First-principles data

At the r²SCAN level, S$_8$TiV$_3$ (space group #71) (remark: doubtful: the cell and its end members may not have kept one structure) shows a ΔE$_{mix}$ vs. P42/mnm TiS$_2$ and P42/mnm VS$_2$ of 11.38 meV per atom.
At the optB86b-vdW+SOC level, S$_4$TiV (space group #109) (remark: doubtful: it includes the strain energy of another functional's geometry) shows a ΔE$_{mix}$ vs. P42/mnm TiS$_2$ and P42/mnm VS$_2$ of 15.66 meV per atom.